Simulation summary

Ta<sub>3</sub>NbO<sub>10</sub> [Cm, #8] by DFT (PBEsol) → E<sub>f</sub> -2.83 eV/atom